Computed values

Task: estimate the r2SCAN shifted to the HSE06 gap result for scheelite-type ScVO4 (I41/a).
Answer: lowest photon energy with direct absorption coefficient α_dir ≥ 1 μm⁻¹ 4.02 eV, calculated excess of the optical onset over the energy gap 0.04 eV, lowest photon energy with direct absorption coefficient α_dir ≥ 10 μm⁻¹ 4.43 eV, direct absorption coefficient at 589 nm 0.00 per μm and ideal solar cell efficiency for a 0.5 μm thick absorber with direct absorption only 0.0 %

Q: What does r2SCAN+rVV10 shifted to the HSE06 gap give for C7H7ClN2 (Cc, no. 9)?
A: The lowest photon energy with direct absorption coefficient α_dir ≥ 1 μm⁻¹ is 4.53 eV, the calculated excess of the optical onset over the energy gap is 0.17 eV, the lowest photon energy with direct absorption coefficient α_dir ≥ 10 μm⁻¹ is 4.57 eV, the direct absorption coefficient at 589 nm is 0.00 per μm and the ideal solar cell efficiency for a 0.5 μm thick absorber with direct absorption only is 0.0 %.

Task: estimate the r2SCAN+rVV10 shifted to the HSE06 gap result for KCdPS4 (P21/m, no. 11).
Answer: lowest photon energy with direct absorption coefficient α_dir ≥ 1 μm⁻¹ 3.24 eV, calculated excess of the optical onset over the energy gap 0.14 eV, lowest photon energy with direct absorption coefficient α_dir ≥ 10 μm⁻¹ 4.05 eV, direct absorption coefficient at 589 nm 0.00 per μm and ideal solar cell efficiency for a 0.5 μm thick absorber with direct absorption only 2.2 %

Task: estimate the r2SCAN shifted to the HSE06 gap result for CaAlIO6 (P-31c, no. 163).
Answer: lowest photon energy with direct absorption coefficient α_dir ≥ 1 μm⁻¹ 5.41 eV, calculated excess of the optical onset over the energy gap 0.35 eV, lowest photon energy with direct absorption coefficient α_dir ≥ 10 μm⁻¹ 5.75 eV, direct absorption coefficient at 589 nm 0.00 per μm and ideal solar cell efficiency for a 0.5 μm thick absorber with direct absorption only 0.0 %

Task: estimate the r2SCAN shifted to the HSE06 gap result for ThOsH6 (R-3m).
Answer: lowest photon energy with direct absorption coefficient α_dir ≥ 1 μm⁻¹ 3.69 eV, calculated excess of the optical onset over the energy gap 0.48 eV, lowest photon energy with direct absorption coefficient α_dir ≥ 10 μm⁻¹ 3.83 eV, direct absorption coefficient at 589 nm 0.00 per μm and ideal solar cell efficiency for a 0.5 μm thick absorber with direct absorption only 0.5 %

Task: estimate the r2SCAN shifted to the HSE06 gap result for RbK2PuO5 (Immm).
Answer: lowest photon energy with direct absorption coefficient α_dir ≥ 1 μm⁻¹ 3.43 eV, calculated excess of the optical onset over the energy gap 0.15 eV, lowest photon energy with direct absorption coefficient α_dir ≥ 10 μm⁻¹ 3.56 eV, direct absorption coefficient at 589 nm 0.00 per μm and ideal solar cell efficiency for a 0.5 μm thick absorber with direct absorption only 1.7 %

Q: What does r2SCAN+rVV10 shifted to the HSE06 gap give for C6H14ClNO3Zn (P-1)?
A: The lowest photon energy with direct absorption coefficient α_dir ≥ 1 μm⁻¹ is 6.75 eV, the calculated excess of the optical onset over the energy gap is 0.22 eV, the lowest photon energy with direct absorption coefficient α_dir ≥ 10 μm⁻¹ is 7.46 eV, the direct absorption coefficient at 589 nm is 0.00 per μm and the ideal solar cell efficiency for a 0.5 μm thick absorber with direct absorption only is 0.0 %.

Task: estimate the r2SCAN+rVV10 shifted to the HSE06 gap result for C7H8N2 (I-4, no. 82).
Answer: lowest photon energy with direct absorption coefficient α_dir ≥ 1 μm⁻¹ 4.64 eV, calculated excess of the optical onset over the energy gap 0.02 eV, lowest photon energy with direct absorption coefficient α_dir ≥ 10 μm⁻¹ 4.69 eV, direct absorption coefficient at 589 nm 0.00 per μm and ideal solar cell efficiency for a 0.5 μm thick absorber with direct absorption only 0.0 %

Q: What does r2SCAN+rVV10 shifted to the HSE06 gap give for C12H12N4O8P2Zn2 (P21/c, no. 14)?
A: The lowest photon energy with direct absorption coefficient α_dir ≥ 1 μm⁻¹ is 4.63 eV, the calculated excess of the optical onset over the energy gap is 0.00 eV, the lowest photon energy with direct absorption coefficient α_dir ≥ 10 μm⁻¹ is 4.63 eV, the direct absorption coefficient at 589 nm is 0.00 per μm and the ideal solar cell efficiency for a 0.5 μm thick absorber with direct absorption only is 0.0 %.

Q: What does r2SCAN shifted to the HSE06 gap give for Cs4NaNp3O12 (Immm, no. 71)?
A: The lowest photon energy with direct absorption coefficient α_dir ≥ 1 μm⁻¹ is 4.16 eV, the calculated excess of the optical onset over the energy gap is 1.38 eV, the lowest photon energy with direct absorption coefficient α_dir ≥ 10 μm⁻¹ is 4.52 eV, the direct absorption coefficient at 589 nm is 0.00 per μm and the ideal solar cell efficiency for a 0.5 μm thick absorber with direct absorption only is 0.3 %.

Task: estimate the r2SCAN shifted to the HSE06 gap result for NaPa2UO8 (F222).
Answer: lowest photon energy with direct absorption coefficient α_dir ≥ 1 μm⁻¹ 3.16 eV, calculated excess of the optical onset over the energy gap 0.12 eV, lowest photon energy with direct absorption coefficient α_dir ≥ 10 μm⁻¹ 5.30 eV, direct absorption coefficient at 589 nm 0.00 per μm and ideal solar cell efficiency for a 0.5 μm thick absorber with direct absorption only 2.5 %

Task: estimate the r2SCAN+rVV10 shifted to the HSE06 gap result for monoclinic KPb2Br5.
Answer: lowest photon energy with direct absorption coefficient α_dir ≥ 1 μm⁻¹ 4.09 eV, calculated excess of the optical onset over the energy gap 0.19 eV, lowest photon energy with direct absorption coefficient α_dir ≥ 10 μm⁻¹ 4.23 eV, direct absorption coefficient at 589 nm 0.00 per μm and ideal solar cell efficiency for a 0.5 μm thick absorber with direct absorption only 0.0 %

Q: What does r2SCAN shifted to the HSE06 gap give for K2CuP4O12 (Cc, no. 9)?
A: The lowest photon energy with direct absorption coefficient α_dir ≥ 1 μm⁻¹ is 4.68 eV, the calculated excess of the optical onset over the energy gap is 0.01 eV, the lowest photon energy with direct absorption coefficient α_dir ≥ 10 μm⁻¹ is 6.05 eV, the direct absorption coefficient at 589 nm is 0.00 per μm and the ideal solar cell efficiency for a 0.5 μm thick absorber with direct absorption only is 0.0 %.

Q: What does r2SCAN shifted to the HSE06 gap give for AmPO4 monazite?
A: The lowest photon energy with direct absorption coefficient α_dir ≥ 1 μm⁻¹ is 3.39 eV, the calculated excess of the optical onset over the energy gap is 0.06 eV, the lowest photon energy with direct absorption coefficient α_dir ≥ 10 μm⁻¹ is 3.46 eV, the direct absorption coefficient at 589 nm is 0.00 per μm and the ideal solar cell efficiency for a 0.5 μm thick absorber with direct absorption only is 1.6 %.

Task: estimate the r2SCAN shifted to the HSE06 gap result for Nd2Hf2O5S2 (I4/mmm) (remark: 4f levels left out).
Answer: lowest photon energy with direct absorption coefficient α_dir ≥ 1 μm⁻¹ 3.82 eV, calculated excess of the optical onset over the energy gap 0.47 eV, lowest photon energy with direct absorption coefficient α_dir ≥ 10 μm⁻¹ 5.08 eV, direct absorption coefficient at 589 nm 0.00 per μm and ideal solar cell efficiency for a 0.5 μm thick absorber with direct absorption only 0.2 %

Task: estimate the r2SCAN+rVV10 shifted to the HSE06 gap result for RbHgICl2 (Pmmn, no. 59).
Answer: lowest photon energy with direct absorption coefficient α_dir ≥ 1 μm⁻¹ 3.41 eV, calculated excess of the optical onset over the energy gap 0.08 eV, lowest photon energy with direct absorption coefficient α_dir ≥ 10 μm⁻¹ 4.06 eV, direct absorption coefficient at 589 nm 0.00 per μm and ideal solar cell efficiency for a 0.5 μm thick absorber with direct absorption only 1.6 %

Q: What does r2SCAN shifted to the HSE06 gap give for α-lithium aluminium oxide (R-3m, no. 166)?
A: The lowest photon energy with direct absorption coefficient α_dir ≥ 1 μm⁻¹ is 8.54 eV, the calculated excess of the optical onset over the energy gap is 0.11 eV, the lowest photon energy with direct absorption coefficient α_dir ≥ 10 μm⁻¹ is 8.80 eV, the direct absorption coefficient at 589 nm is 0.00 per μm and the ideal solar cell efficiency for a 0.5 μm thick absorber with direct absorption only is 0.0 %.

Task: estimate the r2SCAN+rVV10 shifted to the HSE06 gap result for ordered MgSe0.75S0.25 (R3m, no. 160).
Answer: lowest photon energy with direct absorption coefficient α_dir ≥ 1 μm⁻¹ 3.74 eV, calculated excess of the optical onset over the energy gap 0.05 eV, lowest photon energy with direct absorption coefficient α_dir ≥ 10 μm⁻¹ 4.91 eV, direct absorption coefficient at 589 nm 0.00 per μm and ideal solar cell efficiency for a 0.5 μm thick absorber with direct absorption only 0.4 %

Q: What does r2SCAN+rVV10 shifted to the HSE06 gap give for C10H7BF2 (P21/c, no. 14)?
A: The lowest photon energy with direct absorption coefficient α_dir ≥ 1 μm⁻¹ is 3.31 eV, the calculated excess of the optical onset over the energy gap is 0.01 eV, the lowest photon energy with direct absorption coefficient α_dir ≥ 10 μm⁻¹ is 3.61 eV, the direct absorption coefficient at 589 nm is 0.00 per μm and the ideal solar cell efficiency for a 0.5 μm thick absorber with direct absorption only is 2.2 %.

Q: What does r2SCAN+rVV10 shifted to the HSE06 gap give for C2H24Co2N22O8 (P-1, no. 2)?
A: The lowest photon energy with direct absorption coefficient α_dir ≥ 1 μm⁻¹ is 3.69 eV, the calculated excess of the optical onset over the energy gap is 0.15 eV, the lowest photon energy with direct absorption coefficient α_dir ≥ 10 μm⁻¹ is 3.81 eV, the direct absorption coefficient at 589 nm is 0.00 per μm and the ideal solar cell efficiency for a 0.5 μm thick absorber with direct absorption only is 0.7 %.

Q: What does r2SCAN+rVV10 shifted to the HSE06 gap give for C28H30N4NiO8 (P-1)?
A: The lowest photon energy with direct absorption coefficient α_dir ≥ 1 μm⁻¹ is 4.16 eV, the calculated excess of the optical onset over the energy gap is 0.56 eV, the lowest photon energy with direct absorption coefficient α_dir ≥ 10 μm⁻¹ is 5.30 eV, the direct absorption coefficient at 589 nm is 0.00 per μm and the ideal solar cell efficiency for a 0.5 μm thick absorber with direct absorption only is 0.1 %.

Q: What does r2SCAN shifted to the HSE06 gap + spin-orbit coupling give for Rb3SrPb2F9 (P-3m1, no. 164)?
A: The lowest photon energy with direct absorption coefficient α_dir ≥ 1 μm⁻¹ is 4.40 eV, the calculated excess of the optical onset over the energy gap is 0.01 eV, the lowest photon energy with direct absorption coefficient α_dir ≥ 10 μm⁻¹ is 4.76 eV, the direct absorption coefficient at 589 nm is 0.00 per μm and the ideal solar cell efficiency for a 0.5 μm thick absorber with direct absorption only is 0.0 %.

Q: What does r2SCAN+U shifted to the HSE06 gap give for Mg3Fe2O5 (P-1, no. 2)?
A: The lowest photon energy with direct absorption coefficient α_dir ≥ 1 μm⁻¹ is 3.29 eV, the calculated excess of the optical onset over the energy gap is 0.27 eV, the lowest photon energy with direct absorption coefficient α_dir ≥ 10 μm⁻¹ is 5.49 eV, the direct absorption coefficient at 589 nm is 0.00 per μm and the ideal solar cell efficiency for a 0.5 μm thick absorber with direct absorption only is 1.8 %.

Task: estimate the r2SCAN shifted to the HSE06 gap result for YAg3Sc2S6 (C2/m, no. 12).
Answer: lowest photon energy with direct absorption coefficient α_dir ≥ 1 μm⁻¹ 3.13 eV, calculated excess of the optical onset over the energy gap 0.46 eV, lowest photon energy with direct absorption coefficient α_dir ≥ 10 μm⁻¹ 3.30 eV, direct absorption coefficient at 589 nm 0.00 per μm and ideal solar cell efficiency for a 0.5 μm thick absorber with direct absorption only 3.3 %